Simulation summary

With r2SCAN+rVV10//rev-vdW-DF2, we obtain for the surface reaction SiHCH2CHCH2* → SiCH2CHCH2* + H* on the Si-terminated IrSi(011) surface (axes b < a < c) (remark: the same calculation in rev-vdW-DF2 missed its lab check) a transition-state energy relative to the adsorbed reactant of 0.61 eV. Calculations on a vacancy on the O sublattice in o-HfO2 in Pca2_1 (lowest formation energy configuration for each q) with DD-r2SCAN (remark: not checked against measurements) yield a lowest eigenvalue of the elastic dipole tensor in charge state +2, with the Fermi level at the VBM (positive for lattice expansion) of -6.0 eV, a middle principal elastic dipole moment at charge +2, Fermi level at VBM (sign convention: positive expands the crystal) of 0.5 eV and a P_1 in the +2 charge state for E_F = E_v (elastic dipole principal values ordered P_1 ≥ P_2 ≥ P_3, positive for dilatation of the crystal) of 8.1 eV. Calculations on an isolated neutral S–Bi atom pair (lowest-energy state found, classical scattering from the repulsive branch, S incident on Bi at rest, as a function of laboratory energy) with scalar-relativistic r2SCAN (remark: not checked against measurements) yield a S_n at 115 eV of 124 eV Å², a S_n at 346 eV of 226 eV Å², a S_n at 1153 eV of 401 eV Å² and a S_n at 3460 eV of 608 eV Å². Calculations on the SnHBr2 + H⁻ channel of DEA to gaseous SnH2Br2 with ωB97M-V//ωB97X-D3(BJ) (remark: not checked against measurements) yield a thermodynamic threshold (T = 0 K) of 2.22 eV. With r2SCAN+rVV10, we obtain for the polar Pca2₁ phase of ZrO2 with 6.25 cat.% Gd and F on 3.12% of anion sites (fully relaxed, single Zr30Gd2O62F2 SQS) a CN_eff(F) of 2.9 and a mean F bond length of 2.230 Å. With r2SCAN, we obtain for F trapped at a vacancy of Ni in Ni2Si in Pnma (the lowest of the inequivalent Ni sites, F next to 1 Si, including the vacancy's formation, F taken from HF with release of H2, removed Ni referred to the pure element) (remark: not checked against measurements) a heat of solution without zero-point correction of 3.11 eV and an E_sol (with ZPE) of 3.05 eV. Calculations on gaseous MoO2 (name: molybdenum dioxide) with B2GP-PLYP-D3(BJ)//ωB97X-D3(BJ) (remark: not checked against measurements) yield a vertical electron affinity of 1.55 eV, an EA_ad of 1.87 eV and a vertical photodetachment energy of the anion of 2.09 eV. With r2SCAN on r2SCAN+rVV10 geometries, we obtain for a freestanding (101)-oriented tetragonal HfO2 (P42/nmc) thin film with a thickness of 6 cation layers (indexed on a 3.6 × 3.6 × 5.2 Å cell, bare, doped with 1 Ta for Hf and 1 N for O per 45 Å² cell, dopants in the middle layers) (remark: not checked against measurements; the doped film is only metastable) a solution energy (taking up monoclinic TaON and giving off monoclinic HfO2) of 0.622 eV per Ta and an absolute value of the change in the vacuum potential jump on dopant incorporation of 0.03 eV. With LAK, we obtain for CsCl-type ScPt (r2SCAN-relaxed structure) (remark: the lattice has imaginary phonons at 295 K in one or more functionals) a ballistic conductance per unit area across the (001) plane of 0.857 ×10¹⁵ S/m², a ballistic conductance per unit area across the (110) plane of 1.01 ×10¹⁵ S/m² and a ballistic conductance per unit area across the (111) plane of 1.10 ×10¹⁵ S/m². With transition-state theory on r2SCAN+rVV10, we obtain for the reaction O-[C4H12NSi]* + Ru(dmpd)2 → O-Ru(dmpd)* + [C4H12NSi]dmpd (Ru(dmpd)2 = bis(2,4-dimethylpentadienyl)ruthenium) at a full inhibitor layer of bis(dimethylamino)dimethylsilane (bound by SiMe2(NMe2)2 + H* → SiC4H12N* + C2H7N; 0.7 per nm²) on methylated amorphous SiO2 (a model of SiOCH), with 2.8 Si-CH3 and 1.4 OH per nm² (1.45 nm² cell, gas at 10 Pa) (remark: not checked against measurements; from a constrained structure, not a true saddle; one patch of a glass that a learned potential made; the slab may have a lower form; with estimated vibrations) a log10 of the prefactor of the reaction from the adsorbed state in s⁻¹ at 250 °C of 14.4 and a log10 k_fwd (k_fwd in s⁻¹, adsorbed reactant) at 250 °C of -31.1. Calculations on H2O adsorbed on a full inhibitor layer of trichloro(propyl)silane (bound by Si(nPr)Cl3 + H* → SiC3H7Cl2* + HCl; 2.6 per nm²) on a-Si3N4 with 4.3 NH2/nm² and 4.3 NH/nm² (1.16 nm² supercell) with rev-vdW-DF2//r2SCAN+rVV10 (remark: r2SCAN+rVV10 missed its lab check on layers' densities and losses; one patch of a glass that a learned potential made; the slab has a lower form) yield an E_ads of the molecule (negative = bound) of -0.30 eV. With LAK ΔSCF on r2SCAN geometries, we obtain for an In atom (neighbours O at 2.04, 2.06, 2.09 and 2.10 Å; nearest metal In at 3.29 Å; 2.84 Å from the defect) at interstitial H (charge +1; as a hydroxyl; nearest metals In at 2.7 Å, In at 2.8 Å, In at 3.1 Å, In at 3.2 Å and In at 3.2 Å) in In2O3 with an amorphous structure (remark: not checked against measurements; a learned potential made the glass; includes a lasting rearrangement of the glass; without the cell's charged background, about 0.2 eV higher per unit of positive charge) an In 3d core-level shift (CLS) from the mean In binding energy in the pristine film of 0.86 eV. Calculations on an O atom (bonded to 2 Ga and 1 Zn at 1.86 to 2.04 Å) in non-crystalline InGaZnO4 formed by cooling at 3 kelvin per picosecond (quenched sample no. 5, free of defects) with LAK on r2SCAN geometries (remark: such values missed their lab check; a learned potential made the glass) yield a ¹⁷O quadrupole coupling constant (C_Q) of -4.36 MHz. Calculations on H2O adsorbed on a full inhibitor layer of aniline (bound by aniline + OH* → C6H6N* + H2O; 2.3 per nm²) on hydroxylated m-ZrO2(-111), bridging OH coverage 4.5 nm⁻² (1.33 nm² supercell) with optB88-vdW//r2SCAN+rVV10 (remark: r2SCAN+rVV10 missed its lab check on layers' densities and losses) yield an E_ads of the molecule (negative = bound) of -0.88 eV. With transition-state theory on optB88-vdW//r2SCAN+rVV10, we obtain for the reaction Hf(NMe2)4 → C8H23HfN4* + H* (by C-H scission; Hf(NMe2)4 = tetrakis(dimethylamido)hafnium) at a full inhibitor layer of butanethiol (bound by BuSH → C4H9S* + ½ H2; 6.1 per nm²), less one molecule per cell, on bare Cu(111) surface (10 Pa gas pressure, 1.48 nm² cell) (remark: not checked against measurements; a higher saddle may lie on the way; a product has no bond to the surface, and might desorb; with estimated vibrations) a log10 of the reverse rate constant in s⁻¹ at 250 °C of -0.5. With HSE06 ΔSCF on r2SCAN geometries, we obtain for an In atom (neighbours O at 2.08, 2.13, 2.15, 2.16 and 2.27 Å; nearest metal In at 3.21 Å) in amorphous 1:2:1 indium-gallium-zinc oxide (quenched sample no. 1, free of defects) (remark: not checked against measurements; a learned potential made the glass) an In 3d core-level shift (CLS) from the mean In binding energy in the pristine film of 0.11 eV. Calculations on the H interstitial in GaP (charge +1, atom: P with 1 H at 1.42 Å and 3 Ga at 2.37 Å, 1.4 Å from the defect) with PBEsol ΔSCF on r2SCAN geometries (remark: such values missed their lab check, which had only other elements) yield a P 2p core-level binding energy shift from the defect-free crystal of 0.91 eV. With RPBE, we obtain for Si2H6 on unpassivated, bare Pt(111) (coverage 0.94 per nm², reacted: split into 2 × SiH (on Pt) and 4 × H (on Pt), 4 Si-H and 1 Si-Si bonds opened) (remark: the same calculation in r2SCAN+rVV10 missed its lab check) an adsorption energy of the reacted state relative to the gas-phase molecule (negative if exothermic) of -4.44 eV. With ωB97X-D3(BJ), we obtain for gaseous (SiMe2OMe)2O⁺ (doublet, rearranged, cation of: 1,3-dimethoxytetramethyldisiloxane) a zero-point energy of 6.504 eV. With r2SCAN on r2SCAN+rVV10 geometries, we obtain for a surface O atom (bonded to 3 Al, and to Mo of the adsorbate; 0.1 Å below the adsorbate-free surface's top heavy atom) beside the adsorbed product of the step MoF6 → MoF5* + F* on bare alpha-Al2O3 (0001) (adsorbed at an areal density of 0.73/nm²) (remark: the product may have lower forms) a ground-state Bader charge of O of -1.50 e. Calculations on a Zn atom (bonded to 4 O; 2.94 Å from the defect) at interstitial H (charge -1; as H on metal; nearest metals Zn at 1.7 Å, In at 1.9 Å, Zn at 2.3 Å, Zn at 2.9 Å and Ga at 3.1 Å) in amorphous In-Ga-Zn oxide (In:Ga:Zn = 1:1:2) with r2SCAN (remark: not checked against measurements; a learned potential made the glass; usually not the lowest form at this charge; includes a lasting rearrangement of the glass; without the cell's charged background, about 0.2 eV higher per unit of positive charge; with the core hole its sign may differ) yield an initial-state ΔBE(Zn 1s) vs. the Zn mean in the defect-free film of -0.01 eV and a Zn 1s BE shift (initial state only, same atom, defective minus pristine) of -0.10 eV. With r2SCAN+rVV10, we obtain for one Pd atom on free-standing monolayer 1H-WSe2 with one W vacancy (where it lands from below) an atoms-in-molecules (AIM) charge on Pd of 0.14 e, a m_Hirshfeld(Pd) of 0.00 μ_B, a total magnetisation of 0 μ_B, a minimum Pd–Se separation of 2.43 Å and a minimum Pd–W separation of 2.88 Å. With r2SCAN+rVV10, we obtain for AlN(10-10), with one F on each top Al and one H on each top N, after replacing 4.3 N per nm² by 3 F each (0.93 nm² surface cell) (remark: a rebuilt layer, which a real surface needn't reach) an E_VBM − E_vac for the upper half of the slab of -5.71 eV and a LUMO level of the upper half of the slab relative to vacuum of -2.20 eV. With ωB97X-D3(BJ), we obtain for gaseous NH2Cl⁻ (doublet, in loosely held pieces, anion of: chloroamine) a spin population (Hirshfeld) of the chlorine atom of 0.00.